compound & case & functional & remark & result \\
\hline
pristine Cu(111) & ordered monolayer of the phosphonic acid C12H11O3P (R-PO(OH)2 → RPO3H* + ½ H2, R = biphenyl-4-yl), 3.64 × 10¹⁴ molecules/cm², 1 per cell & rev-vdW-DF2 & not checked against measurements & reaction energy per molecule relative to the uncoated surface and gas-phase molecules (negative = favorable) -1.94 eV; monolayer formation energy per unit area from the uncoated surface and the gas (negative if favourable) -7.1 eV/nm²; bare-substrate work function 5.07 eV \\
bare (0001)-oriented α-Al$_2$O$_3$ substrate & ordered monolayer of the carboxylic acid C3H6O2 (R-COOH → RCOO* + H*, R = ethyl, H* on a surface anion), 2.56 × 10¹⁴ molecules/cm², 1 per cell & BEEF-vdW on rev-vdW-DF2 geometries & not checked against measurements & reaction energy per molecule relative to the uncoated surface and gas-phase molecules (negative = favorable) -2.16 eV \\